Simulation summary

1. Ga(OH)2(H2O)–PH2 + H2O (aqueous Ga–P cleavage assisted by NH3, GaP cluster model), 3 further explicit waters, etchant at 1 mol/L, hydrolysis: LC-ωPBE-D3(BJ)/SMD//B3LYP-D4 (remark: this method missed its lab check; the change with temperature is unreliable; the metal has fewer neighbors than in many solids, so may react far more easily than its film; the metal may hold too few waters; ωB97M-V's barriers on metals are below measured ones) log10 of the pseudo-first-order Eyring rate constant per bond in s⁻¹ at 80 °C and 1 mol/L etchant 3.1
2. an O vacancy near the interface of SiO2 on Si3N4, 5.1 Å into the amorphous SiO2 from interface 1, at a site bonded to 2 Si: TASK (remark: one site in one model; shallow levels aren't counted; includes a wider rearrangement of the stack) stable charge state at the VBM of amorphous Si3N4 2 e, stable charge state at the CBM of amorphous Si3N4 0.00 e
3. hydroxylated α-cristobalite SiO2(101) with 4.9 OH/nm² as single silanols, ordered monolayer of the silanetriol C6H8O3Si (O-H* + R-Si(OH)3 → O-Si(OH)2R* + H2O, R = phenyl): optB88-vdW on rev-vdW-DF2 geometries (remark: not checked against measurements; the silanes aren't cross-linked; a small difference, which magnifies errors; at one density or more, includes a rearrangement of the surface) differential reaction energy per molecule from 2.45 to 4.90 molecules/nm² (negative = favorable) -0.9 eV
4. gaseous Ni(CO)3(N2), name: tricarbonyl(dinitrogen)nickel: ωB97M-V//ωB97X-D3(BJ) Ni 3d contribution to the orbital from which the electron is removed in vertical ionisation 74 %, C 2p contribution to the orbital from which the electron is removed in vertical ionisation 9 %, C 2s contribution to the orbital from which the electron is removed in vertical ionisation 6 %, O 2p contribution to the orbital from which the electron is removed in vertical ionisation 5 %, √⟨r²⟩ of the orbital emptied upon vertical ionization 1.3 angstrom
5. the reaction SiH(CH3)2* → Si(CH3)2* + H* on Mo(110): optB88-vdW//rev-vdW-DF2 (remark: the same calculation in rev-vdW-DF2 missed its lab check) activation energy from the adsorbed reactant 0.18 eV
6. gas-phase dissociation ZnMe(dmae)⁺ (rearranged) → Zn(dmae)⁺ + CH3, dmae: 2-dimethylaminoethoxo: ωB97M-V//ωB97X-D3(BJ) (remark: not checked against measurements) 0 K dissociation energy 2.11 eV
7. FCC Al (111)/BCC Ta (110) (4 atomic layers)/FCC Al (111) stack, listed from the bottom up, matched at 6:5:6 surface cells, strained by up to 3.1%, each crystal's close-packed rows turned from the last one's by 19° then 19°, the two leads twinned: RPBE (remark: the same calculation in r2SCAN missed its lab check; an idealized interface) work of adhesion W_ad at the Ta/upper Al interface 2.96 J/m²
8. BCl3 adsorbate on a clean bixbyite In2O3(111) slab, coverage 0.56 per nm², reacted: split into BCl2 (on O) and Cl (on In), 1 B-Cl bond opened: ωB97M-V//r2SCAN+rVV10 (remark: not checked against measurements; other products may be lower) reactive adsorption energy relative to the gas-phase molecule (negative = exothermic) -3.54 eV